DFT results

| compound | system | method | remark | initial-state In 1s core-level binding energy shift relative to the In average in the defect-free film [eV] | initial-state contribution to the In 1s binding energy shift, referenced to the same atom with no defect present [eV] |
|---|---|---|---|---|---|
| amorphous InGaZnO4 of low density (4.75 g/cm³) | In atom (with a share of the trapped electrons; neighbours O at 2.24, 2.25, 2.44 and 2.63 Å; nearest metal Ga at 3.15 Å; 3.74 Å from the defect) at an O vacancy holding one H (charge -1; as H on metal; the missing O was bonded to 2 In and 1 Ga; nearest metals Ga at 1.7 Å, In at 2.6 Å, Ga at 3.2 Å, Zn at 3.3 Å and In at 3.5 Å) | r2SCAN meta-GGA | not checked against measurements; a learned potential made the glass; it may ionize in a larger cell; metals trap two of the electrons, and in HSE06 such forms are almost never as stable as charge +1; without the cell's charged background, about 0.2 eV higher per unit of positive charge; with the core hole its sign may differ | -0.57 | -0.60 |
| amorphous In-Ga-Zn-O (In:Ga:Zn = 3:1:2) | In atom (bonded to 5 O and 1 H; to 5 O without the defect; 1.90 Å from the defect) at an O vacancy holding two H (charge 0; as two H on metals; the missing O was bonded to 1 In, 1 Ga and 2 Zn; nearest metals Zn at 1.9 Å, Ga at 1.9 Å, Zn at 2.2 Å, In at 2.8 Å and Ga at 3.4 Å) | r2SCAN meta-GGA | not checked against measurements; a learned potential made the glass; with the core hole its sign may differ | -0.21 | -0.99 |
| amorphous In-Ga-Zn-O (In:Ga:Zn = 5:1:3) | In atom (bonded to 6 O; to 5 O without the defect; 3.84 Å from the defect) at an O vacancy (charge 0; the missing O was bonded to 4 In; nearest metals In at 1.7 Å, In at 1.9 Å, In at 2.1 Å, In at 2.6 Å and Zn at 3.2 Å) | r2SCAN meta-GGA | not checked against measurements; a learned potential made the glass; it may ionize in a larger cell; with the core hole its sign may differ | 0.01 | 0.13 |
| amorphous ternary oxide containing indium and gallium in a mole ratio of 3 to 1 | In atom (bonded to 5 O; 3.00 Å from the defect) at interstitial H (charge -1; as H on metal; nearest metals In at 1.8 Å, In at 2.0 Å, Ga at 2.8 Å, In at 3.0 Å and Ga at 3.7 Å) | r2SCAN meta-GGA | not checked against measurements; a learned potential made the glass; usually not the lowest form at this charge; without the cell's charged background, about 0.2 eV higher per unit of positive charge; with the core hole its sign may differ | 0.03 | 0.07 |
| amorphous In-Ga-Zn-O (In:Ga:Zn = 4:2:3) | In atom (bonded to 6 O; 2.70 Å from the defect) at interstitial H (charge +1; as a hydroxyl; nearest metals Zn at 2.2 Å, Zn at 2.6 Å, In at 2.6 Å, In at 2.7 Å and In at 2.8 Å) | r2SCAN meta-GGA | not checked against measurements; a learned potential made the glass; without the cell's charged background, about 0.2 eV higher per unit of positive charge; with the core hole its sign may differ | 0.10 | 0.04 |
| amorphous ternary oxide containing indium and zinc in a mole ratio of 1 to 1 | In atom (bonded to 6 O; to 5 O without the defect; 3.82 Å from the defect) at an O vacancy (charge +2; the missing O was bonded to 3 In and 1 Zn; nearest metals Zn at 2.1 Å, In at 2.2 Å, In at 2.5 Å, In at 2.7 Å and Zn at 3.4 Å) | r2SCAN meta-GGA | not checked against measurements; a learned potential made the glass; without the cell's charged background, about 0.2 eV higher per unit of positive charge; with the core hole its sign may differ | 0.00 | -0.11 |